decomposition of *(CH₃)₂NNH₂ to *N(CH₃)₂ and *NH₂ on CH₂CHCH₂-modified Rh(111) (CH₂CHCH₂ coverage 3.0 nm⁻²), lateral cell area: 1.01 nm² by harmonic transition-state theory on RPBE//rev-vdW-DF2 (remark: may be too fast, as any rise to the separated fragments isn't counted; the reactant is unbound in this method, so this means little) → 200 °C forward rate constant, log10(k/s⁻¹) 9.3, 300 °C forward rate constant, log10(k/s⁻¹) 10.1, 400 °C forward rate constant, log10(k/s⁻¹) 10.7
the reaction AlH3(N(CH3)3)* → AlH2(N(CH3)3)* + H* on Mo(110) precovered with 2.9 (CH3)3CN per nm², 1.75 nm² cell by harmonic transition-state theory on r2SCAN+rVV10//rev-vdW-DF2 (remark: the same calculation in rev-vdW-DF2 missed its lab check on clean surfaces' barriers; it may split as it lands; may be too fast, as any rise to the separated fragments isn't counted) → 200 °C forward rate constant, log10(k/s⁻¹) 11.8, 300 °C forward rate constant, log10(k/s⁻¹) 12.1, 400 °C forward rate constant, log10(k/s⁻¹) 12.3